First-principles data

| Crystal | Space group | Theory | Alloy formation enthalpy from the R3m parent compounds HgGa$_{4}$Sb$_{4}$Te and HgAl$_{4}$Sb$_{4}$Te [meV per atom] |
|---|---|---|---|
| HgAlGa$_{3}$Sb$_{4}$Te | Pm | HSE06 | -0.793 |